DFT results

r2SCAN+rVV10 gives one Ar atom on free-standing graphene with a four-atom hole (one C and its three neighbours) (remark: r2SCAN+rVV10 missed its lab check on the few such cases measured; assumes that the spin changes freely) a translocation barrier measured from the physisorption minimum of 4.91 eV.